With r²SCAN+D3(BJ)-ATM, we obtain for Lu₂SbTe [#12] a DOS within ~0.4 eV of EF of 0.365 states/eV per atom.